First-principles data

According to HSE06 on r2SCAN geometries, Ni on Si's site at the Frank partial of interstitial type in Si in Fd-3m (Burgers vector 1/3⟨111⟩, line along ⟨110⟩, fault plane (111), core structure: 5/7 ring, with every atom fourfold, one defect per 15.4 Å of line) (remark: the same calculation in r2SCAN missed its lab check) has a binding energy to the dislocation (positive = attractive) at a Fermi level 0.19 eV above the VBM of 1.92 eV and a binding energy to the dislocation (positive = attractive) at a Fermi level 0.8 eV above the VBM of 1.84 eV.
At the r2SCAN meta-GGA level, Cu on Si's site at the C core of the basal 90° Shockley partial in SiC in P63mc (4H polytype, Burgers vector 1/3⟨1-100⟩, line along ⟨11-20⟩, glide plane (0001), core structure: glide set, with the double-period reconstruction, one defect per 12.3 Å of line) (remark: this method missed its lab check in Si) shows a binding energy to the dislocation (positive = attractive) at a Fermi level 0.48 eV above the VBM of 1.56 eV and a binding energy to the dislocation (positive = attractive) at a Fermi level 2.4 eV above the VBM of 1.14 eV.